Simulation summary

## bare Co(0001), F atom (bonded to W, and to Co of the surface; F-W 1.94 Å, F-surface Co 2.14 Å; one of 2 alike) of intact adsorbed WF6, coverage 1.19 per nm²
r²SCAN+rVV10 results
remark: partly dissociated, with a bond stretched by over 18%
height h above the top non-H atom of the adsorbate-free slab: 2.2 Å

## bare Si0.5Ge0.5(100) slab with surface dimers buckled in a p(2 × 2) pattern, F atom (in F3S; bonded to S; F-S 1.60 Å) of reacted SF6 (split into F3S (on Ge), F (on Ge) and 2 × F (on Si)), coverage 0.82 × 10¹⁴ cm⁻²
r²SCAN+rVV10 results
remark: one random arrangement of the alloy; other products may be lower
height h above the top non-H atom of the adsorbate-free slab: 1.2 Å

## bare wurtzite ZnO(10-10), F atom (in F5Mo; bonded to Mo; F-Mo 1.85 Å; one of 2 alike) of reacted MoF6 (split into F5MoO (with O from the slab, on Zn) and F (on Zn)), coverage 0.75 per nm²
r²SCAN+rVV10 results
remark: other products may be lower
height h above the top non-H atom of the adsorbate-free slab: 3.0 Å